DFT results

At the r²SCAN+rVV10 level, MoCl5 adsorbed on a full inhibitor layer of aniline (bound by aniline → C6H6N* + ½ H2; 2.0 per nm²) on bare W(110) slab (1.48 nm² periodic slab model) shows a closest Cl···W contact, Cl of the molecule to W of the surface of 2.51 angstrom, a height of the precursor's Mo relative to the undisturbed layer's topmost non-H atom of 1.6 angstrom and a total Bader charge of the adsorbed molecule of -1.50 e.